Calculated properties

Formula & Space group & System & Method & Remark & Result \\
\hline
Co at the coincidence interface of Cu(111) with β-Si3N4(0001) & - & one solute atom per 0.50 nm², matched at 9:1 surface cells, rotated by 0°, Si3N4 strained by -0.3% and -0.3% & r²SCAN & not checked against measurements; an idealized interface, with no sites tried inside the Si3N4; the conductor would break within itself first; the fracture surfaces are metastable; includes a transfer of charge that parted faces wouldn't have & solute free-surface segregation energy, Si$_{3}$N$_{4}$ fracture surface vs bulk Cu substitutional site (negative if favourable) -0.26 eV \\
adsorbed atomic O on (0001)-oriented ruthenium precovered with 1.3 × 10¹⁴ EtCp ligands/cm² & - & 1.59 nm² of surface per periodic cell & r2SCAN+rVV10//rev-vdW-DF2 & the same calculation in rev-vdW-DF2 missed its lab check on clean surfaces; the clean surface's cell may differ in width & change in adsorption energy relative to the clean surface (positive = weaker binding) -0.05 eV \\
amorphous 1:1:4 indium-gallium-zinc oxide & - & O atom (bonded to 1 In, 1 Ga and 2 Zn; 3.19 Å from the defect) at an O vacancy (charge +2; the missing O was bonded to 2 Ga and 1 Zn; nearest metals Zn at 2.6 Å, Ga at 3.0 Å, Zn at 3.1 Å, Ga at 3.1 Å and In at 3.1 Å) & r²SCAN & such values missed their lab check; a learned potential made the glass; includes a lasting rearrangement of the glass & ¹⁷O NMR quadrupolar coupling parameter C_Q 1.36 MHz; asymmetry η$_{Q}$ of the quadrupole coupling tensor 0.36 \\
antipolar orthorhombic Pbca ZrO$_{2}$ with a strontium cation fraction of 3.12% and a compensating oxygen-vacancy concentration of 1.56% of O sites & - & ε$_{xx}$ = ε$_{yy}$ = +3% referred to the polar phase's (111) plane, this phase's own lowest-energy orientation, one SQS realization, Zr$_{31}$SrO$_{63}$ & HSE06 on r2SCAN+rVV10 geometries & not checked against measurements & calculated energy band gap (counting any defect levels) 5.2 eV \\
amorphous In-Zn oxide (In:Zn = 1:1) & - & O atom (bonded to 1 In and 3 Zn; 3.60 Å from the defect) at interstitial H (charge -1; as a hydroxyl; nearest metals Zn at 2.2 Å, Zn at 2.4 Å, In at 2.6 Å, In at 2.6 Å and In at 2.7 Å) & r²SCAN & not checked against measurements; a learned potential made the glass; metals trap two of the electrons, and in HSE06 such forms are almost never as stable as charge +1; includes a lasting rearrangement of the glass; without the cell's charged background, about 0.2 eV higher per unit of positive charge; with the core hole its sign may differ & ΔE$_{B}$(O 1s, initial state) with respect to the pristine-film O average -0.33 eV; O 1s binding energy shift in the initial-state approximation, relative to the same atom without the defect 0.06 eV \\
hydroxylated α-Al2O3(0001), with 15.3 bridging OH per nm² & - & C atom (in C6H16HfN2; bonded to 3 H and N; one of 2 alike) of the adsorbed product of the step O-H* + O-Hf(NEtMe)3* → (O)2Hf(NEtMe)2* + HNEtMe (earlier: Hf(NEtMe)4 binds at O-H and loses NEtMe as HNEtMe), coverage 0.73 per nm² & HSE06 ΔSCF on r2SCAN+rVV10 geometries & its lab check passed, but had no case like this; the product may have lower forms & binding energy E$_{b}$ of the carbon 1s level with respect to the vacuum level of the surface without adsorbates (calibrated to one measured line) 289.68 eV \\
amorphous In-Ga-Zn oxide (In:Ga:Zn = 3:1:2) & - & O atom (bonded to 2 In and 2 Zn; to 3 In and 1 Zn without the defect; 2.53 Å from the defect) at an O vacancy holding one H (charge -1; as H on metal; the missing O was bonded to 3 In and 1 Zn; nearest metals In at 1.7 Å, In at 2.1 Å, In at 2.5 Å, In at 2.7 Å and Zn at 3.7 Å) & r²SCAN & such values missed their lab check; a learned potential made the glass; it may ionize in a larger cell; metals trap two of the electrons, and in HSE06 such forms are almost never as stable as charge +1 & ¹⁷O NMR quadrupolar coupling parameter C_Q 2.76 MHz; asymmetry η$_{Q}$ of the quadrupole coupling tensor 0.11 \\
rutile-phase TiO$_{2}$ containing 2 Al in place of Ti and 1 vacant O site per 16 formula units & - & lowest-energy configuration found, (100) film under -1% biaxial strain, space group Cm & r2SCAN+rVV10 & not checked against measurements; the rutile cell can't hold a distortion that may lower it & mean bond distance around Al 1.894 angstrom; shortest Al bond length 1.854 angstrom; effective coordination number (ECoN) of Al 5.9; maximum Al displacement from the ideal position 0.07 angstrom; mean bond distance around Ti 1.930 angstrom; shortest Ti bond length 1.747 angstrom \\
aqueous-phase Si–N bond breaking by H$_{3}$PO$_{4}$ in silicon nitride modeled by the Si(NHSiH$_{3}$)(OH)$_{2}$-NHSiH$_{3}$ cluster & - & 3 additional explicit water molecules, 1 M etchant, associative mechanism & ωB97M-V/SMD//B3LYP-D4 & this method missed its lab check & G(reactant complex) − G(separated reactants) at 25 °C 26.1 kJ/mol; Gibbs free energy change at 25 °C from the separated reactants to transition state 1 (Si-O bond-forming step) 42.8 kJ/mol; ΔG(separated reactants → intermediate adduct) at 25 °C 1.2 kJ/mol; Gibbs energy at 25 °C of the second transition state, where the silicon–nitrogen bond breaks, referenced to infinitely separated reactants 17.5 kJ/mol; product-complex free energy at 25 °C, referenced to the free reactants -35.1 kJ/mol \\
intermediate in the aqueous cleavage of the Si-Si bond of Si(OH)3-SiH3 (a cluster model of silicon) by HF with HCl & - & 3 further explicit waters, etchant at 1 mol/L, its parts already together, associative path; at this point: adduct & B3LYP-D4/C-PCM & - & distance between the central Si and the leaving Si 2.355 angstrom; internuclear separation R(Si–F) of the new bond 1.764 angstrom; angle subtended at the central atom by the added group and the leaving group 87 ° \\
(10-14) twin in WC-type TaN & - & - & r²SCAN & a lower structure may exist & minimum N-N distance 2.55 angstrom; smallest N-Ta interatomic separation 2.01 angstrom; minimum Ta-Ta distance 2.81 angstrom \\
adsorbate-free Si(001)-(2×1) strained biaxially by −3.0% in the surface plane & - & reaction C (adatom) + Si (top layer) → C (top layer) + Si (adatom) (incorporation of an adatom), cell cross-section 2.22 nm² parallel to the surface & r2SCAN+rVV10 & - & average C-surface bond length for an adsorbed C atom 1.81 angstrom; average bond length between C in the topmost layer and the host atoms 1.83 angstrom \\
a-Al$_{2}$O$_{3}$/a-InGaZnO$_{4}$ stack & - & Ga atom (bonded to 4 O at 1.88 to 2.15 Å and 1 N at 2.04 Å; bonded to the added N; 1.1 Å into the amorphous InGaZnO4 from the interface) at an O vacancy with added N (charge +1; 0.1 Å into the amorphous InGaZnO4 from the interface) in a stack & HSE06 & one small model of the interface; includes a wider rearrangement of the stack & IAO-derived net atomic charge q(Ga) in the ground state 1.04 e \\
WSi2 & I4/mmm & free-standing 0.68 nm thick (110) film, 3 atomic layers, 300 K, current along [1-1-1] & RPBE on rescaled r2SCAN geometries & not checked against measurements & conductance per unit width in the ballistic limit (Fermi energy shifted by -0.2 eV) 9.07 G₀/nm; conductance per unit width in the ballistic limit (Fermi energy shifted by -0.1 eV) 8.55 G₀/nm; conductance per unit width in the ballistic limit (Fermi energy shifted by +0.1 eV) 5.01 G₀/nm; conductance per unit width in the ballistic limit (Fermi energy shifted by +0.2 eV) 3.67 G₀/nm \\
amorphous 1:3:6 indium-gallium-zinc oxide & - & Ga atom (bonded to 4 O at 1.82 to 1.91 Å), defect-free, melt-quenched sample 1 & LAK on r2SCAN geometries & such values missed their lab check; a learned potential made the glass & nuclear quadrupole coupling constant C_Q of ⁷¹Ga 11.8 MHz \\
the aqueous cleavage of the Si-H bond of SiH3-H by HF2⁻ & - & 3 further explicit waters, etchant at 1 mol/L, associative path & ωB97M-V/SMD//B3LYP-D4 & this method missed its lab check & Gibbs energy of activation at 25 °C taken as the largest increase from the reactants or any preceding minimum 69.5 kJ/mol; log₁₀(k$_{TST}$/s⁻¹) per bond (25 °C, [etchant] = 1 M) 0.6; log10 of the dilute-limit bimolecular TST rate constant per bond in M⁻¹ s⁻¹ at 25 °C 0.6 \\
the reaction SiF2* → SiF* + F* on Ni-terminated δ-Ni2Si(100) (axes b < a < c) & - & - & optB88-vdW//rev-vdW-DF2 & the same calculation in rev-vdW-DF2 missed its lab check & forward activation barrier from the adsorbed reactant 0.93 eV; apparent activation barrier, referenced to the gas-phase reactant -1.25 eV \\
gas-phase proton-transfer reaction IrF$_{6}$ + N$_{2}$H$_{4}$ → Ir(NH$_{2}$NH)F$_{5}$ + HF & - & - & ωB97M-V//ωB97X-D3(BJ) & spin-contaminated & Eckart tunneling factor at the highest transition state (100 °C, doublet path) 1; Eckart tunneling factor at the highest transition state (200 °C, doublet path) 1; Eckart tunneling factor at the highest transition state (300 °C, doublet path) 1; Eckart tunneling factor at the highest transition state (400 °C, doublet path) 1 \\
gas-phase reaction SiCl(CH3)3 + cyclo[NHSiH2NHSiH2] → Si(CH3)3(NHSiH2NHSiH2Cl) & - & second reactant: a molecular model of a silazane ring of two Si; surface modeled: silicon nitride & ωB97X-D3(BJ) & - & Hirshfeld charge on the less positive Si at the reaction site in the product 0.39 e; Hirshfeld charge on the more positive Si at the reaction site in the product 0.42 e \\
O vacancy with added N near the amorphous Al$_{2}$O$_{3}$/amorphous InGaZn$_{4}$O$_{7}$ interface & - & 0.1 angstroms inside the Al$_{2}$O$_{3}$ (amorphous) from interface 1 & HSE06 & one site in one model; a nearby site is lower; a lower state of another sort isn't counted; a lower structure may be missing; includes a wider rearrangement of the stack; not checked against measurements & energy gain on capture of a free N atom (positive if bound) without change of the charge state +2 2.72 eV; E$_{b}$(N) at E$_{F}$ = midgap of a-InGaZn$_{4}$O$_{7}$ (vs. free N atom, E$_{b}$ > 0 means bound) 2.72 eV \\
Rh & No. 225 & unsupported (100) film with a thickness of 1.14 nm, made, 6 atomic layers thick, top surface covered by an ordered oxygen overlayer at 6.9 atoms nm⁻², T = 300 K, current ∥ [011], from atomic-sphere projections & r²SCAN & - & fraction of the ballistic conductance carried by layer 6 from the top 17.5 % \\
β-Si3N4(0001) with 6.0 NH2 and 6.0 NH per nm² & - & reaction N-H* + SiMe3Cl → N-SiMe2Cl* + CH4 (first ligand exchange), 1.50 nm² cell & transition-state theory on ωB97M-V//r2SCAN+rVV10 with a CCSD(T) cluster correction & r2SCAN+rVV10 missed its lab check on barriers; a higher saddle may lie on the way & lg(k/s⁻¹), adsorbed state → TS, at 300 °C -9.3; lg(k/s⁻¹), adsorbed state → TS, at 400 °C -6.3 \\
Re$_{2}$Al & No. 139 & off-stoichiometric, +0.2 at.% Re & RPBE + dilute-defect thermodynamics & the same calculation in r2SCAN missed its lab check on diffusion in compounds & effective activation energy for diffusion along c via the Re antisite-vacancy pair at 300 °C (formation + migration) 5.86 eV \\
amorphous In-Ga-Zn oxide (In:Ga:Zn = 5:1:3) & - & O atom (bonded to 3 In and 1 Zn; 2.40 Å from the defect) at an O vacancy (charge +2; the missing O was bonded to 3 In; nearest metals In at 2.3 Å, In at 2.6 Å, In at 2.6 Å, Zn at 2.9 Å and In at 2.9 Å) & LAK on r2SCAN geometries & such values missed their lab check; a learned potential made the glass & ¹⁷O NMR quadrupolar coupling parameter C_Q 1.90 MHz \\